DFT results

compound  symmetry  theory  result
Ca3Y3Pt4  No. 38  r2SCAN meta-GGA  unscreened plasma energy of free electrons 2.78 eV; least unscreened plasma energy over polarisations 2.50 eV; lowest plasmon 9.31 eV; plasmonic quality −ε1/ε2 at 633 nm 0.38; sunlight absorbed by an opaque piece 43 %; daylight through a 10 nm film 37 %
LuBiO3  Pnma  r2SCAN meta-GGA  mean Bader basin volume (Lu) 11.8 Å³; mean Bader basin volume (Bi) 18.2 Å³; mean Bader basin volume (O) 14.0 Å³
Fe14CoGe  No. 65  r2SCAN meta-GGA  bulk modulus 174 GPa
InTaTeO5(TeO3)  Pca21  r2SCAN meta-GGA  mean electron mass 0.89 m_e